When a dangling bond of C3≡Si• type near the SiO2/4H-SiC(11-20) interface (0.8 Å into the 4H-SiC from interface 1, total charge 0, reaction: Si• + H2 → Si-H + H) is calculated with RPBE + transition-state theory with a kT/h prefactor (remark: one path at one site in one model; the same calculation in HSE06 missed its lab check), the common logarithm of the forward rate coefficient in s⁻¹, with zero-point correction, at 125 °C is 4.5 and the common logarithm of the forward rate coefficient in s⁻¹, with zero-point correction, at 400 °C is 8.2. We ran RPBE + transition-state theory with a kT/h prefactor on silicon dangling bond with two Si neighbors and one O neighbor, near the interface between Si(001) and SiO2 (1.2 Å into the Si from interface 1, total charge 0, reaction: Si-H + H′2 → Si-H′ + HH′) (remark: one path at one site in one model; the same calculation in HSE06 missed its lab check) and found that its common logarithm of the forward rate coefficient in s⁻¹, with zero-point correction, at 125 °C is -14.7, its common logarithm of the forward rate coefficient in s⁻¹, with zero-point correction, at 400 °C is -3.2, its log10(k_rev/s⁻¹) with zero-point energy correction at 125 °C is -3.3 and its log10(k_rev/s⁻¹) with zero-point energy correction at 400 °C is 3.6.